Simulation summary

PBEsol on HSE06 geometries run on baddeleyite (ZrO2), Al(Zr), charge +1, spin 1, about C1 symmetry, nucleus: Zr with 7 O at 2.03 to 2.28 Å, 2.28 Å from the atom with the most spin (remark: a lower, rearranged state exists; the isotropic part is numerically unsure by about 3 MHz; the isotropic part lacks core polarization) finished: ⁹¹Zr isotropic hyperfine coupling constant = 6.51 MHz